Computed values

## ordered Ga₀.₂₅Al₀.₇₅As (space group P4̄3m), (210) surface plane
r²SCAN results
surface energy γ: 1.01 J m⁻²